Simulation summary

Within r²SCAN, Y3Sc2Sn3 (space group P63/mcm) is found to have a volume magnetization μ0M of 0.040 T and a spin polarization at the Fermi level of 18 %.

Co5PtS8 (space group F-43m) was studied in r²SCAN, where its volume magnetization μ0M equals 0.057 T and its spin polarization at the Fermi level equals 63 %.